DFT results

trigonal AlGeV (space group P3212, no. 153); r²SCAN; bulk modulus K 119 GPa
hexagonal Ba5In3Sr (space group P63/mcm, no. 193); r²SCAN; interband contribution to ε_2 at 3 eV 8.2; interband contribution to ε_2 at 5 eV 3.5
tetragonal Be2Ta3 (space group P4/mbm, no. 127); r²SCAN; unscreened Drude plasma energy 4.76 eV; minimum unscreened ħω_p over polarizations 4.17 eV; lowest plasmon energy ħω_pl 21.26 eV; LSPR quality factor −ε′/ε″ (λ = 633 nm) 0.24; solar absorptance of an opaque sample 42 %; visible light transmission (VLT) through a 10 nm film 36 %
hexagonal GeN2PTi4 (space group P-6m2, no. 187); r²SCAN; volume-normalised absorption cross-section of a small spherical particle in water over 400–700 nm 15 μm²/μm³; volume-normalised absorption cross-section of a small spherical particle in water over 700–1350 nm 4.9 μm²/μm³
triclinic strontium germanate (space group P-1, no. 2); r2SCAN shifted to the HSE06 gap; refractive index n (λ → ∞) 1.72; high-frequency dielectric constant ε_∞ 2.94; index of refraction n for 589 nm light 1.74; double refraction at long wavelengths 0.014; birefringence (λ = 589 nm) 0.013; Abbe's number 51
orthorhombic IrPd (space group Pmmn, no. 59); r²SCAN; shear modulus 119 GPa; Young's modulus (Y) 311 GPa; lateral contraction ratio ν 0.31; calculated density 17.1 g/cc; bulk modulus (K) 265 GPa; universal elastic anisotropy index 0.47
orthorhombic CuSSe (space group Pmn21, no. 31); r²SCAN; minimum Se–S interatomic distance 2.19 Å; minimum Cu–S interatomic distance 2.41 Å
triclinic BF5Tl (space group P-1, no. 2); r²SCAN; electron effective mass m* 3.10 m₀
monoclinic BrCu3Se2 (space group Cc, no. 9); r²SCAN; orbital-resolved DOS at E_F for Cu 3d (eV⁻¹ per Cu atom) 0.54; orbital-resolved DOS at E_F for Se 4p (eV⁻¹ per Se atom) 0.95; orbital-resolved DOS at E_F for Br 4p (eV⁻¹ per Br atom) 0.23
monoclinic Li3NpPu2Te6 (space group C2/m, no. 12); r2SCAN+rVV10; μ_0M_s 0.46 T
orthorhombic C5H5NOS (space group Pna21, no. 33); HSE; calculated smallest direct band-gap energy E_g,dir 4.09 eV; calculated band gap including spin-orbit coupling 3.96 eV
RbKCl6 (space group P2/m); r2SCAN+rVV10; effective hole mass 26° away from the [101] direction 2.3 m₀; [10−1] hole mass 6.4 m₀; effective mass of holes in the b direction 7.7 m₀